Computed values

CoNiCu (Imm2) (+3% biaxial strain in the (100) plane, other dimensions held) was studied in GGA-PBE, where its density of states within about 0.2 eV of the Fermi level equals 1.180 states/eV per atom, its mean Fermi velocity equals 2.366 10⁵ m/s, its spin polarisation near the Fermi level equals -72.99 % and its largest spin moment on one atom equals 1.738 μB.
BaFCl (P4/nmm) (+2.25% biaxial strain in the (001) plane, other dimensions held) was studied in GGA-PBEsol, where its mean distance to the nearest neighbour equals 2.834 Å, its shortest distance from Ba to its first shell of neighbours equals 2.650 Å and its longest distance from Ba to its first shell of neighbours equals 2.650 Å.
Within GGA-PBEsol, cubic Laves phase Zn₂Zr is found to have a density of states within about 0.2 eV of the Fermi level of 1.266 states/eV per atom, a shear modulus (Hill average) of 59.80 GPa, a Young's modulus (Hill average) of 153.6 GPa, an elastic constant C11 of 198.0 GPa, an elastic constant C12 of 79.04 GPa and an elastic constant C44 of 60.00 GPa.
Within DFT-LDA, cadmium zinc telluride (Cd₅ZnTe₆) (P3m1) (+2.25% biaxial strain in the (11-20) plane, other dimensions held) (remark: doubtful) is found to have an energy relative to the unstrained cell of 9.721 meV/atom.